{"compound": "amorphous Zr62Ni38", "method": "r2SCAN", "remark": "a learned potential made the glass", "harmonic specific heat at 100 K [J/(g K)]": 0.222, "harmonic specific heat at 150 K [J/(g K)]": 0.267, "harmonic specific heat at 200 K [J/(g K)]": 0.287, "harmonic specific heat at 250 K [J/(g K)]": 0.297, "harmonic specific heat at 300 K [J/(g K)]": 0.303, "harmonic specific heat at 400 K [J/(g K)]": 0.308}